Simulation summary

rev-vdW-DF2 run on hexagonal TaB2, (11-20) surface, 6.2 Å thin film (remark: doubtful: it includes the strain energy of another functional's geometry) finished: surface energy = 2.71 J/m2